When the reaction (O)2Sn(NMe2)2* + H2O → (O)2Sn(NMe2)(OH)* + HNMe2 (co-reactant's ligand exchange; following O-H* + Sn(NMe2)4 → O-Sn(NMe2)3* + HNMe2 and then O-H* + O-Sn(NMe2)3* → (O)2Sn(NMe2)2* + HNMe2; the grafted Sn is bonded to two O of the surface) on amorphous SiO2 with a surface OH density of 4.1 nm⁻² (lateral cell size 1.45 nm²) is calculated with r2SCAN+rVV10 (remark: one patch of a glass that a learned potential made), the highest occupied level of the slab (after the step, with any gaseous product gone, relative to vacuum) is -5.77 eV, the lowest unoccupied level of the slab (after the step, with any gaseous product gone, relative to vacuum) is -2.60 eV and the change in the cell's outward dipole (after the step, with any gaseous product gone, from the surface before the step) is -0.22 e Å.